| crystal | symmetry | theory | result |
|---|---|---|---|
| Mg$_{3}$MnRh$_{4}$ | Pmmm, #47 | r²SCAN | Mn 3d contribution to N(E$_{F}$) in states per eV per Mn atom 0.43; Rh 4d contribution to N(E$_{F}$) in states per eV per Rh atom 0.63 |
| ZnCr2Se4 | Fd-3m | r²SCAN | opposite-spin valence band edge below the VBM 0.09 eV; spin splitting between the conduction band edges 0.24 eV |
| Zr3Ir2Zn | P4/mmm | r²SCAN | bulk resistivity times mean free path along the axis where the product is largest 22.5 ×10⁻¹⁶ Ω m² |
| CoNi2AuN | P4/mmm | r²SCAN | size of the Ni NMR quadrupolar coupling C$_{Q}$ 20.1 MHz; highest-frequency Ni NQR line 10.6 MHz; N-site V$_{zz}$ -1.32 ×10²¹ V/m²; electric field gradient asymmetry η at the nitrogen nucleus 0.00; size of the N NMR quadrupolar coupling C$_{Q}$ 0.653 MHz; highest-frequency N NQR line 0.490 MHz |